Computed values

compound, space group, case, theory, remark, result
Al2Ga3N3As2, C2, -, DFT (PBEsol), -, cell volume per atom 14.7 Å3/atom
AlMg3Ba2, "R-3m, #166", "neutral barium-on-magnesium antisite (BaMg), pure-element reservoirs, 24-atom supercell", PET-OMAD-S (machine-learned potential), -, energy of formation 0.58 eV
CrNa2F4(010) surface, "P2_1/c, #14", 14.0 Å thick film, PBEsol+SOC, doubtful: it includes the strain energy of another functional's geometry, surface energy per unit area 0.40 J m⁻²
Zn2SiSe4, "I-42d, #122", -, DFT (PBEsol), -, cell volume per atom 22.5 Å3/atom
Al16Ru7Ti6, "Fm-3m, #225", "neutral aluminum-on-titanium antisite (AlTi), 29 atoms per supercell", rev-vdW-DF2, -, density of states N(E) averaged over approximately EF ± 0.4 eV 0.529 states/eV per atom
Na2SiTeO6, "R3, #146", "vanadium substitutional on tellurium, 1 of 4 replaced", r2SCAN meta-GGA, doubtful: two programs disagree under PBEsol, ΔE_sub -2.38 eV
Zr2MoGe2, P4/mbm, "(100) surface, 6.8 Å film", r²SCAN+SOC, -, work function φ 3.95 eV
VTaGe, "P-62m, #189", -, r2SCAN meta-GGA, -, "speed of sound (shear waves, polycrystal) 3.121 km s⁻¹; θD from the mean sound velocity 415.9 K"
SrZn2Sn2, P21/m, -, r²SCAN+rVV10, -, cell volume per atom 23.8 Å3/atom
Zn5SSe2Te2, "Cm, #8", "arsenic substitutional on selenium (AsSe) (site 1 of 2), 1 of 6 replaced", DFT (PBEsol), -, ΔE_sub 1.73 eV
Zr6MoAg, C2/m, "(100) surface, 11.6 Å film", DFT (PBEsol), -, work function φ 3.96 eV
ReCs3O4(100) surface, "I-42m, #121", 6.7 Å thick film, r2SCAN meta-GGA, -, theoretical lowest direct bandgap 1.528 eV